Computed values

1. CeIr2 (Fd-3m): DFT (r2SCAN) average Bader volume of Ce 17.7 Å^3, average Bader volume of Ir 18.4 Å^3
2. BaMg9In2 (I41/amd): DFT (r2SCAN) average Bader volume of Ba 32.3 Å^3, average Bader volume of Mg 15.8 Å^3, average Bader volume of In 61.2 Å^3
3. tetragonal Li2SrSnS4 (I-42m): DFT (r2SCAN) average Bader volume of Li 3.9 Å^3, average Bader volume of Sr 19.6 Å^3, average Bader volume of Sn 16.9 Å^3, average Bader volume of S 33.8 Å^3
4. rhombohedral La3Au2Al7 (R-3m): DFT (r2SCAN) average Bader volume of La 23.1 Å^3, average Bader volume of Au 28.8 Å^3, average Bader volume of Al 17.9 Å^3
5. cubic RbLi4Cu3F12 (Im-3): DFT (r2SCAN) average Bader volume of Rb 19.4 Å^3, average Bader volume of Li 3.0 Å^3, average Bader volume of Cu 9.5 Å^3, average Bader volume of F 12.8 Å^3
6. tetragonal FeRh4Al5 (P4/mmm): DFT (r2SCAN) average Bader volume of Fe 18.3 Å^3, average Bader volume of Rh 21.2 Å^3, average Bader volume of Al 5.0 Å^3
7. Hf2VB6 (P6/mmm): DFT (r2SCAN) average Bader volume of Hf 11.2 Å^3, average Bader volume of V 9.2 Å^3, average Bader volume of B 8.7 Å^3
8. Tl2Zr2SnSe6 (C2/m): r2SCAN+rVV10 average Bader volume of Tl 30.8 Å^3, average Bader volume of Zr 13.8 Å^3, average Bader volume of Sn 21.9 Å^3, average Bader volume of Se 33.2 Å^3
9. tetragonal Ti2PdAl8 (P4/mmm): DFT (r2SCAN) average Bader volume of Ti 12.3 Å^3, average Bader volume of Pd 32.4 Å^3, average Bader volume of Al 14.8 Å^3
10. Ca3Ir2Zn (R-3c): DFT (r2SCAN) average Bader volume of Ca 15.1 Å^3, average Bader volume of Ir 37.1 Å^3, average Bader volume of Zn 25.4 Å^3
11. tetragonal Ba2Sr4As3O2 (I4/mmm): r2SCAN+rVV10 average Bader volume of Ba 30.4 Å^3, average Bader volume of Sr 19.0 Å^3, average Bader volume of As 45.5 Å^3, average Bader volume of O 18.0 Å^3
12. alpha-bismuth monoiodide: r2SCAN+rVV10 average Bader volume of Bi 33.8 Å^3, average Bader volume of I 46.7 Å^3
13. rhombohedral Ca3YAl8 (R3m): DFT (r2SCAN) average Bader volume of Ca 14.4 Å^3, average Bader volume of Y 17.9 Å^3, average Bader volume of Al 23.7 Å^3
14. monoclinic C12H10CoN6O6 (P21/c): r2SCAN+rVV10 average Bader volume of Co 9.2 Å^3, average Bader volume of C 8.7 Å^3, average Bader volume of O 17.0 Å^3, average Bader volume of N 13.5 Å^3, average Bader volume of H 4.5 Å^3
15. Li2CeCu2S4 (C2/m): DFT (r2SCAN) average Bader volume of Li 4.3 Å^3, average Bader volume of Ce 17.9 Å^3, average Bader volume of Cu 13.1 Å^3, average Bader volume of S 29.4 Å^3
16. rhombohedral LiPbP (R-3m): r2SCAN+rVV10 average Bader volume of Li 3.7 Å^3, average Bader volume of Pb 30.1 Å^3, average Bader volume of P 34.3 Å^3